DFT results

- Al3Ta in I4/mmm, Cl at an interstitial site (Cl_i), Al3Ti-type structure: DFT (PBEsol) (remark: not checked against measurements; may not be converged with the cell's size) E_f − E_f,min for Cl sites, Al-rich limit bounded by zero native defect formation energy 4.76 eV, E_f − E_f,min for Cl sites, Ta-rich limit bounded by zero native defect formation energy 2.82 eV, defect formation energy relative to the lowest-energy Cl site, with chemical potentials halfway between their extremes 3.63 eV
- amorphous multicomponent oxide with In, Ga and Zn cations in a mole ratio of 2:3:1, Ga atom (bonded to 5 O; 2.54 Å from the defect) at interstitial H (charge +1; as a hydroxyl; nearest metals Ga at 2.4 Å, Ga at 2.5 Å, Ga at 2.8 Å, Ga at 2.8 Å and In at 3.2 Å): HSE06 on r2SCAN geometries (remark: such values missed their lab check; a learned potential made the glass) quadrupole interaction constant C_Q of the ⁷¹Ga nucleus 6.4 MHz
- wurtzite AlN with 16.7% Mg and 16.7% Ti on the cation sublattice, (0001) film, εxx = εyy = +3%, single SQS cell (Al32Mg8Ti8N48): r2SCAN+rVV10 average Bader charge of Al 2.49 e, average Bader charge of Mg 1.70 e, average Bader charge of Ti 2.05 e, average Bader charge of N -2.29 e
- W3 cluster on Cu(111), lowest-lying isomer found, unreacted with the support: DFT (PBEsol) (remark: the same calculation in r2SCAN+rVV10 missed its lab check) average adatom–adatom binding energy per atom of the cluster, isolated-adatom reference (positive = attractive) 2.68 eV, detachment energy of one atom to an isolated adatom 4.20 eV, energy per atom relative to the bulk metal 2.89 eV, per-atom atomisation energy of the adsorbed cluster into gas-phase atoms, leaving the clean slab 6.25 eV